Bi2Pb3Te6 (space group Cmcm) by r2SCAN+rVV10 => V/N 34.4 Å^3/atom
CuSrLiSiS4 (space group Pc) by r²SCAN => V/N 21.0 Å^3/atom
Os2FeSrBa4O12 (space group R-3m) by r2SCAN+U => largest atom-resolved magnetic moment 3.97 μB, magnetic polarization J 0.00 T, absolute spin polarisation at the Fermi level 0.00 %, energy gain of the FM state over the most stable alternative spin configuration -90 meV per magnetic atom
In4Te7Se3 (space group Pm) by r2SCAN+rVV10 => formation energy from the elements -0.37 eV/atom
HfCdN2 (space group R-3m) by r2SCAN+rVV10 => V/N 12.6 Å^3/atom
Si6BAs (space group R3m) by r²SCAN => mass per unit volume 2.88 g/cm3, ΔE vs. competing phases 87 meV/atom, atomisation energy per atom 4.60 eV/atom
AlZn4Au5 (space group P4/mmm) by r²SCAN => rms group velocity of electrons at the Fermi energy 13.77 10⁵ m/s, ħω_p,a 8.33 eV, plasma energy along the b direction 8.33 eV, plasma frequency along the c axis 8.00 eV
Rb3TbF6 (space group I4/mmm), (110) surface by r²SCAN (remark: perhaps lowered by a distortion) => surface formation energy 0.10 J m-2
InMgAsSe (space group R3m) by HSE06 => formation energy from the elements -0.82 eV/atom
dimanganese silicate (Mn2SiO4) (space group Fd-3m) by r2SCAN+U => mass per unit volume 4.57 g/cm3, ΔE vs. competing phases 69 meV/atom [expt.: Mn2SiO4 (tephroite (olivine type), Pnma): density = 4.1545 g/cm³ (298 K, X-ray density, X-ray diffraction)]
AlPtMn (space group P63/mmc) by r²SCAN => formation energy from the elements -0.83 eV/atom
WMg3ON3 (space group Pm-3m) by r²SCAN => mass per unit volume 6.88 g/cm3, ΔE vs. competing phases 159 meV/atom, atomisation energy per atom 5.18 eV/atom, D(E_F) 0.13 per eV per atom
melanotekite (Fe2Pb2Si2O9) by r2SCAN+U => total magnetic moment per atom 0.00 μB/atom
LiNaB2C2 (space group P-6m2) by r²SCAN => bulk modulus 151 GPa
CrAl18Y9Ca3SiO48 (space group P1) by r2SCAN+U => calculated Kane parameter E_p for the transition across the lowest direct bandgap 0.01 eV, calculated absorption onset relative to the band gap 0.06 eV, birefringence Δn at 589 nm 0.035, index of refraction at 589 nm 1.85
RuZn5 (space group I4), no spin by r²SCAN => V/N 14.6 Å^3/atom
Ge7P16Se7 (space group Pm) by r2SCAN+rVV10 => total magnetic moment per atom 0.00 μB/atom
Bi5O5ICl4 (space group P4/ncc) by r2SCAN+rVV10 => V/N 21.6 Å^3/atom
Ga2HgSiAs4 (space group I-42m), (101) slab by r²SCAN => surface formation energy 0.71 J m-2
N2O2B3F11 (space group C2) by BSE on r2SCAN => oxygen K-edge XANES linear dichroic signal 12.77 Mb, BSE core-exciton binding energy of the first O K-edge peak 8.0 eV
TlPd5As (space group P4/mmm), (113) slab by r²SCAN => surface formation energy 1.28 J m-2
thallium monoselenide (TlSe) (space group Fm-3m) by r2SCAN, from the Fermi surface => average plasma frequency ω_p 6.13 eV
CdMgO2 (space group R-3m) by r²SCAN => bulk modulus 154 GPa
Ga3AlN4 (space group Pmn21), temperature: 300 by Boltzmann equation in the hybrid HSE06 => average lattice thermal conductivity at 300 K (HSE06) 135.6 W m-1 K-1, LTC in the most thermally resistive direction at 300 K from the phonon Boltzmann equation at the HSE06 level 133.12 W m-1 K-1, lattice thermal conductivity anisotropy ratio κ_max/κ_min at 300 K (BTE, HSE06) 1.04, HSE06 mean relative line width of the phonon modes at 300 K from the Peierls-Boltzmann equation 0.34 %, fractional contribution of the wave-like channel to κ_ph at T = 300 K (BTE, HSE06 force constants) 0.13 %